InGa3Al2N6 (space group R3, No. 146) / DFT-PBEsol / atomic volume: 11.7 Å³/atom
VHf3NbC5 (space group Imm2, No. 44), (010) face, slab thickness = 6.7 Å / DFT (r2SCAN) / DOS within ~0.2 eV of EF: 0.281 states/eV per atom